First-principles data

At the r2SCAN level, In3Cu2Sr3 (C2/m) shows a volume of 28.1 Å³/atom.
At the r2SCAN level, PdTe3 (P-3m1) shows a density of 7.57 g/cm³, an energy above competing phases of 38 meV/atom, a cohesive energy of 2.94 eV/atom and a states at Fermi level of 0.53 per eV per atom.